Simulation summary

monoclinic gallium oxide, Cl_O–Li_Ga complex, charge 0, spin 1/2, on the Ga site with 4 O at a mean 1.84 Å and the O site with 3 Ga at a mean 1.91 Å, about C1 symmetry, nucleus: Ga with 6 O at 1.92 to 2.08 Å, 2.0 Å from the atom with the most spin by PBEsol on HSE06 geometries => ⁶⁹Ga quadrupole coupling constant 9.95 MHz, net unpaired spin inside the atomic Voronoi polyhedron -0.005 electrons
3C-SiC [F-43m], interstitial Ni, charge +1, 1 unpaired electron by HSE06 hybrid DFT => on-site force constant of Ni along the softest direction 12.1 eV/Å², intermediate principal on-site spring constant k_mid of nickel 15.7 eV/Å², on-site force constant of Ni along the stiffest direction 19.4 eV/Å²
orthorhombic (Pca2_1) Hf0.5Zr0.5O2(001) ferroelectric capacitor with O-terminated IrO2(100) electrodes at zero bias, 8 cation planes thick, ordered alloy, rutile IrO2 strained to fit the film, abrupt single-domain model, polarization counted from cubic fluorite, with 1 O removed for each outermost cation at its top interface, polarized away from the top interface by r2SCAN+rVV10 (remark: not checked against measurements; an electrode reconstructed) => zero-field out-of-plane polarisation of the structure at the film centre, referenced to the cubic fluorite phase 45.5 μC/cm2, displacement field D in the middle of the film 43.2 μC/cm2, mid-film ε_⊥ (vs. bulk clamped to the film's in-plane lattice) 0.3 %
Sb_4 cluster adsorbed on Ir(111), lowest form found, unreacted with the surface by RPBE (remark: the same calculation in r2SCAN+rVV10 missed its lab check) => island binding energy per atom with respect to well-separated adatoms (> 0 if bound) -0.15 eV, energy to remove one atom from the cluster as an isolated adatom -0.31 eV, cohesive energy per atom of the adsorbed cluster, including its bonding to the surface, vs. free atoms (positive = bound) 3.84 eV, dissociation energy into adsorbed 2-atom and 2-atom clusters -0.42 eV
ferroelectric LiNbO3 [R3c], Cd on Nb's site by r2SCAN with HSE06 band edges + a polaron self-interaction correction (remark: the host's gap is unsure; the carriers probably lie mostly on the host's atoms) => (1+/2-) transition level above the valence band 1.53 eV, (1+/2-) transition level below the conduction band 3.50 eV, (2-/3-) triple acceptor level above the valence band 1.58 eV, (2-/3-) triple acceptor level below the conduction band 3.45 eV
wurtzite gallium nitride [P63mc], B_Ga–Sn_Ga complex, charge +1, C1 symmetry, local vibrational mode: the 3rd highest of 7 by RPBE at r2SCAN's lattice (remark: may lie within the host's longitudinal optical band) => ω_harm 747 1/cm
c-silicon, S_Si–N_i complex, in its lowest form at each charge by HSE06 hybrid DFT => ΔE_f (q = 0) at a hydrostatic volume change ΔV/V_0 = -1.5% 86 meV, ΔE_f (q = 0) at a hydrostatic volume change ΔV/V_0 = +1.5% -89 meV, formation enthalpy change of the defect in charge state 0 with uniaxial loading along [110] to -1% strain, preferred orientation -35 meV
hydroxyl-terminated hexagonal La2O3(0001) with a surface OH density of 10.0 nm⁻², surface O atom (bonded to H and 3 La; donating an H bond to O; 0.1 Å below the adsorbate-free surface's top heavy atom) beside the adsorbed product of the step O-H* + O-Hf(C5H5)(NMe2)2* → (O)2Hf(C5H5)(NMe2)* + HNMe2 (earlier: HfCp(NMe2)3 binds at O-H and loses NMe2 as HNMe2), coverage 0.83 per nm² by HSE06 ΔSCF on r2SCAN+rVV10 geometries (remark: its lab check passed, but had no case like this; one of several forms of this termination; the surface is metastable, as it has a lower form; the substrate's O line converged slowly; the product may have lower forms; a little less sure, as it converged slowly) => O 1s CLS relative to the substrate component 1.91 eV
orthorhombic titanium monosilicide [Pnma], Fe_i diffusion, axes b < c < a by r2SCAN meta-GGA => Bader charge on Fe at the saddle point -1.10 e, μ(Fe) at the transition state 0 μ_B, transition-state relaxation volume 15.4 Å^3, closest Fe-Ti contact in the saddle-point configuration 1.97 Å, closest Fe-Si contact in the saddle-point configuration 2.16 Å
polar Pca2₁ phase of ZrO2 with 6.25 cat.% Zn and 6.25 cat.% Mo, stress-free, one quasi-random Zr28Zn2Mo2O64 cell by HSE06 hybrid DFT (remark: not checked against measurements) => a-axis lattice constant 5.302 Å, unit-cell parameter b 5.039 Å, unit-cell edge c 5.078 Å
β-Si3N4 [P63/m], Ge on Si's site next to Hf on Si's site, charge -1, spin 1/2, about C1 symmetry, nucleus: Si with 4 N at 1.68 to 1.78 Å, 2.89 Å from the atom with the most spin, the lower in isotropic coupling's size of 2 such by r2SCAN on HSE06 geometries (remark: this charge is never the stable one; the isotropic part lacks core polarization) => ²⁹Si a_iso 0.06 MHz, anisotropic part b of the silicon-29 hyperfine interaction (where A∥ = a + 2b) -6.67 MHz
gas-phase formation of Si(NH2)4 and CH3OH from Si(NH2)3(OCH3) and NH3 by protonolysis by PBE0-D3(BJ)//ωB97X-D3(BJ) => enthalpy change from reactants to products at 298 K 45.0 kJ/mol
tetragonal barium titanate, Pt_Ba by r2SCAN with HSE06 band edges (remark: the perfect host is probably unstable at 0 K; not converged with the cell's size; spin-orbit coupling matters here, and is left out; a charge may not be stable; less sure for a partly filled d or f shell; an unsure finite-size correction; the host's gap is unsure) => (6+/5+) transition level above the valence band 0.41 eV, (6+/5+) transition level below the conduction band 2.90 eV
ordered Hf0.5Zr0.5O2 [Pc], Y_Zr–H_i complex, net spin 1 μB at charge +1 and 0 μB at charge 0, in a metastable form at charge 0 by DD-r2SCAN (remark: the same atoms are lower as another defect; the host also self-traps holes; from an extrapolated curve; such barriers missed their lab check, and real ones can be far lower) => hole capture barrier E_b (classical, CCD, initial charge state q = 0) 0.02 eV, nonradiative hole capture barrier in the Marcus approximation, charge state 0 before capture 0.03 eV
Al monomer on Pt(100) by transition-state theory on RPBE with r2SCAN+rVV10's prefactor (remark: the same calculation in r2SCAN+rVV10 missed its lab check on barriers; the prefactor is assumed, and may be tenfold off) => single-path rate of place exchange between adatom and surface atom at 25 °C 4.9e+06 s⁻¹, single-path rate of place exchange between adatom and surface atom at 100 °C 8.7e+07 s⁻¹, single-path rate of place exchange between adatom and surface atom at 250 °C 2.3e+09 s⁻¹, single-path rate of place exchange between adatom and surface atom at 400 °C 1.5e+10 s⁻¹
amorphous phase of TeO2, reaction Te-O + H2O → Te-OH + H-O of one molecule with one Te-O bond, at one 1.86 Å bond picked as typical, with the attacked Te bonded to 4 O, and the leaving O to 2 Te at an angle of 156° to the bond by r2SCAN+rVV10 (remark: barely checked against measurements; a learned potential made the glass; other bonds change too; probably about 0.2 eV too low, to judge by coupled cluster on molecules) => saddle-point energy (isolated molecule + pristine glass taken as zero) 1.26 eV, reaction barrier measured from the molecule's most stable state beside the bond 1.69 eV